DFT results

At the PBEsol+D3 level, an oxygen substitutional on nitrogen (O_N) (site 4 of 8) in ordered Si1.5Ge1.5N4 (#9) (1-in-16 replacement) shows a calculated widest gap in the density of states around E_F of 1.717 eV and a calculated occupied-unoccupied gap of 0.163 eV.

At the PW91 level, wurtzite zinc monoxide shows a calculated widest gap in the density of states around E_F of 0.932 eV and a calculated occupied-unoccupied gap of 0.932 eV. Experiment gives it a band gap of 3.35 eV (wurtzite, 300 K, direct).

According to PBE+D3(BJ), a neutral lithium interstitial (Li_i) in AlGa2In2P5 (#8) (supercell size: 30 atoms) has a calculated widest gap in the density of states around E_F of 0.875 eV and a calculated occupied-unoccupied gap of 0.000 eV.

According to DFT-LDA, a chlorine substitutional on oxygen (Cl_O) (site 1 of 3) in ditantalum pentoxide (Ta2O5) (#65) (dopant: Cl, 20%) has a calculated widest gap in the density of states around E_F of 2.320 eV and a calculated occupied-unoccupied gap of 0.000 eV. Measurements on undoped Ta2O5 (phase not stated) find a band gap of 3.9 eV.